compound, space group, case, theory, remark, result
hydroxylated (1̄11) surface of monoclinic HfO₂ with 2.3 terminal and 2.3 bridging OH groups per nm², -, "surface Hf atom (bonded to 6 O, and to N of the adsorbate; 1.8 Å below the adsorbate-free surface's top heavy atom; one of 2 alike) beside the adsorbed product of the step O-Hf(NMe2)3* + O3 → O-Hf(NMe2)2(NMeCH2-OOOH)* (earlier: Hf(NMe2)4 binds at O-H and loses NMe2 as HNMe2), surface coverage 0.76 nm⁻²", PBEsol ΔSCF on r²SCAN+rVV10 geometries, "its lab check passed, but had no case like this; the product may have lower forms; less sure for a transition metal in a compound", core-level Hf 4f7/2 binding-energy shift (relative to the substrate's own line) 0.01 eV
amorphous phase of In-Ga-Zn-O with 4:2:3 cation stoichiometry, -, "O atom (neighbours Zn at 1.91 Å (which has 4 O), Zn at 2.04 Å (5 O), In at 2.12 Å (6 O)), quench 4, defect-free, rearranged to lower energy, 1 eV broadening, energies calibrated to expt. ZnO peak", r²SCAN with a full core hole, not checked against measurements; a learned potential made the glass, peak cross-section of the O K-edge absorption (1st of 2 peaks) 0.94 Mb; peak cross-section of the O K-edge absorption (2nd of 2 peaks) 0.47 Mb
a-Al₂O₃ with a surface OH coverage of 7.2 per nm², -, "H2 adsorbed on a full inhibitor layer of pivalic acid (bound by tBuCOOH + OH* → C5H9O2* + H2O; 3.6 per nm²), supercell area 1.11 nm², p_gas = 10 Pa", transition-state theory on ωB97M-V//r²SCAN+rVV10, r2SCAN+rVV10 missed its lab check on layers' densities and losses; one patch of a glass that a learned potential made; the slab has a lower form, "log10 of the equilibrium fractional coverage by the intact molecule, ignoring reactions (250 °C) -7.1"
a free-standing (101) film of 4 cation layers cut from anatase (I41/amd) TiO2, -, "2×1 cell, with 1 × (O replaced by 2 F) on each face per 39 Å² cell", r²SCAN on r²SCAN+rVV10 geometries, not checked against measurements; these methods wrongly put other TiO2 phases below rutile, energy relative to the bulk rutile (P42/mnm) phase and free HF and H2O at 0 K -28.1 meV per cation; energy of the crystal that it was cut from relative to the bulk rutile (P42/mnm) phase -42.5 meV per cation
zinc blende gallium phosphide, F4̄3m, O at the P position (OP), DD-RSH-CAM, this method missed its lab check on levels, emission width at 300 K (hole capture at charge 0) 0.34 eV
F-doped Σ11(332)[11̄0] symmetric tilt grain boundary in bcc Mo, -, number of solute atoms per unit GB area = 1.07 nm⁻², DFT (r2SCAN), this method missed its lab check, segregation energy from its most stable site in bulk Mo (negative if bound) (most stable site) -2.44 eV
the reaction Al(CH3)2Cl* → Al(CH3)Cl* + CH3* on Al/Co-terminated CoAl(110) precovered with 1.9 (EtCp) per nm², -, 1.6 nm² cell, RPBE//rev-vdW-DF2, the clean surface's value is doubtful; the clean surface's cell may differ in width, "energy of the transition state less that on the clean surface, both relative to the gas 0.59 eV"
isolated neutral Ru–Re diatomic system, -, "lowest-energy state found, with respect to the isolated atoms", scalar-relativistic LDA, "not checked against measurements; lacks spin-orbit coupling, which matters here", interaction energy (1.1 Å apart) 131.6 eV; interaction energy (1.2 Å apart) 76.19 eV; interaction energy (1.3 Å apart) 42.26 eV; interaction energy (1.4 Å apart) 21.55 eV; interaction energy (1.5 Å apart) 9.066 eV; interaction energy (1.6 Å apart) 1.722 eV
gas-phase ion-pair formation e⁻ + BMe2(NH2) → BMe(NH2)⁺ + CH3⁻ + e⁻, -, -, B2GP-PLYP-D3(BJ)//ωB97X-D3(BJ), not checked against measurements, thermochemical threshold energy at 0 K 10.44 eV
carbon, Fd3̄m, "substitutional Cl atom (ClC), q = -1, S = 2/2, without phonon–carrier scattering, n_def = 1×10²⁰ cm⁻³", r²SCAN + T-matrix and Boltzmann transport, this method missed its lab check on dopants that give free carriers; leaves out scattering by the defect's spin or reorientation, lattice thermal conductivity at 300 K (free paths limited by boundaries to 20 nm) 58.2 W/(m K); lattice thermal conductivity at 300 K (free paths limited by boundaries to 100 nm) 142 W/(m K); lattice thermal conductivity at 300 K (free paths limited by boundaries to 1000 nm) 263 W/(m K)
otherwise H-terminated Si(001)-(2×1), -, "reaction I* + H* → HI(g) (recombinative desorption) at the two atoms of one dimer (Ge-I and Ge-H), 2.36 nm² surface cell", transition-state theory on HSE06-D3(BJ)//r²SCAN+rVV10, r2SCAN+rVV10 missed its lab check on barriers; a lower path may exist; a spin crossing wasn't calculated, log10 of the rate constant of crossing the barrier in s⁻¹ (400 °C) -4.6; log10 of the rate constant of crossing the barrier in s⁻¹ (600 °C) -0.3; log10 of the rate constant of crossing the barrier in s⁻¹ (800 °C) 2.4; log10 of the rate constant of crossing the barrier in s⁻¹ (1000 °C) 4.3
adsorbate-free W(110), -, "C atom (in C2H6N; bonded to 3 H and N; one of 2 alike) of the adsorbed product of the step SiMe3* → SiMe2* + Me* (earlier: SiMe3(NMe2) dissociates at its bond to NMe2), surface coverage 0.88 nm⁻²", PBEsol ΔSCF on r²SCAN+rVV10 geometries, "its lab check passed, but had no case like this; the product may have lower forms", "core-level C 1s binding energy (from the Fermi level, calibrated to one measured line) 285.30 eV"
"Br-covered Pt(111) at a coverage of 11.2 Br atoms/nm², starting from the clean surface", -, 0.80 nm² surface cell, r²SCAN+rVV10, "a rebuilt layer, which a real surface needn't reach; r2SCAN+rVV10's magnetism here may be an artefact", number of broken back bonds in the cell 9
"fluorinated monoclinic ZrO2(-111), with 18.0 F per nm²", -, "top Zr atom (originally bonded to already come out onto the surface, 6.4 Å from its site, and has 6 F) carrying 1 acac (the surface has 1 F fewer), in a rebuilt form of the surface, 1.33 nm² cell", r²SCAN+rVV10, "includes a rearrangement of the surface; the surface has many rebuilt forms, and lower ones may exist; the surface is metastable, as it has a lower form", Bader charge of the Zr atom 2.79 e; total Bader charge of the ligands -0.47 e; outward displacement of the Zr atom -0.30 Å; length of the Zr atom's shortest bond to the surface 2.10 Å; number of the Zr atom's remaining bonds to the surface 3
the Os vacancy on Al-terminated CsCl-type OsAl(100), -, "ideal cut, lowest-energy termination", RPBE + transition-state theory with r²SCAN vibrations, the same calculation in r2SCAN missed its lab check on pure metals' adatoms; uses lower magnetic states in which it wasn't relaxed, log10 of the defect's own diffusion coefficient in cm²/s at 300 °C -22.4; log10 of the surface mass-transport diffusivity δD in cm³/s at 100 °C (stoichiometric crystal) -51.2; log10 of the surface mass-transport diffusivity δD in cm³/s at 300 °C (stoichiometric crystal) -36.0; log10 of the surface mass-transport diffusivity δD in cm³/s at 400 °C (stoichiometric crystal) -31.8
the second intermediate in the aqueous cleavage of the Si-O bond of SiF3-OSi(OH)2F (a cluster model of SiO2) by H3PO4, -, "3 further explicit waters, etchant at 1 mol/L, associative path; at this point: adduct", ωB97M-V/SMD//B3LYP-D4, -, Si-O Wiberg bond order (bond to the leaving group) 0.57; intrinsic atomic orbital charge on the central Si 1.96 e; intrinsic atomic orbital charge on the leaving O -1.04 e